Calculated properties

Q: What does PET-OMAD-S (machine-learned potential) give for tetragonal TaZrInGa (P4mm)?
A: The elastic modulus C44 is 90.43 GPa, the maximum phonon frequency at Γ (simulation cell) is 233.2 cm⁻¹, the Poisson's ratio (Voigt–Reuss–Hill average) is 0.368, the polycrystalline longitudinal sound velocity is 4.115 km/s, the speed of sound (shear waves, polycrystal) is 1.882 km/s and the Debye temperature from elastic wave velocities is 239.0 K.

Q: What does HISS give for cubic LaYOs₄ (F-43m) (superlattice with a 1 + 1 repeat)?
A: The theoretical energy gap is 0.00 eV.

Task: estimate the PET-OMat-S (machine-learned potential) result for tetragonal Cr₂Fe₄CoRu (P-4m2) (superlattice with a 1 + 1 repeat).
Answer: volume 11.7 Å³/atom

Task: estimate the DFT (r2SCAN) result for MgCdTeSe (Cm) (4 + 4 superlattice).
Answer: formation enthalpy -0.83 eV atom⁻¹

Q: What does mBEEF give for tetragonal Ta₂MoWN₂ (P4mm) (superlattice with a 1 + 1 repeat)?
A: The D(E) averaged from about 0.4 eV below to about 0.4 eV above E_F is 0.269 states/eV per atom.

Task: estimate the MACE-MPA-0 (machine-learned potential) result for orthorhombic ordered Ba₀.₅Ca₀.₅O₂ (Cmme) (superlattice with a 2 + 2 repeat).
Answer: volume 15.3 Å³/atom

Task: estimate the DFT (LDA) result for orthorhombic SrCuSi₂ (Cmcm) (remark: doubtful: it includes the strain energy of another functional's geometry).
Answer: formation enthalpy -0.42 eV atom⁻¹

Task: estimate the hybrid DFT (HSE06) result for orthorhombic RbKAuP (Ama2).
Answer: formation enthalpy -0.49 eV atom⁻¹

Task: estimate the r2SCAN+SOC result for BaScN3 (Pm-3m).
Answer: volume 15.7 Å³/atom

Task: estimate the DFT (r2SCAN) result for monoclinic Mg₂YLuAu₄Zn₄ (P2/c) (superlattice with a 2 + 2 repeat).
Answer: theoretical energy gap 0.00 eV

Q: What does DFT (r2SCAN) give for YCoFeGe2 (I-4m2)?
A: The volume is 15.6 Å³/atom.

Q: What does PET-OMat-S (machine-learned potential) give for CoRuCuAl2 (Pmn21) (2 + 2 superlattice)?
A: The bulk modulus B is 166 GPa.

Q: What does hybrid DFT (HSE06) give for monoclinic BaSrCd₂Bi₂H₂ (P2₁/m) (superlattice with a 2 + 2 repeat)?
A: The energy at which optical absorption first reaches 10 per micrometre is 1.921 eV, the reflectivity R(λ = 589 nm) is 40.71 %, the RI at 589 nm is 4.416, the RI at 193 nm is 0.937 and the Im(ñ) at 193 nm is 1.802.

Task: estimate the PBEsol+SOC result for SmScAs2 (R-3m).
Answer: magnetic moment 1.30 μ_B/atom

Task: estimate the hybrid DFT (HSE06) result for trigonal Au₆CuPdIn₂ (P3m1) (superlattice with a 1 + 1 repeat) (remark: doubtful: it includes the strain energy of another functional's geometry).
Answer: formation enthalpy -0.08 eV atom⁻¹

Task: estimate the DFT (r2SCAN) result for tetragonal MgCu₂SnSe₄ (P-42m).
Answer: D(E) averaged from about 0.4 eV below to about 0.4 eV above E_F 0.223 states/eV per atom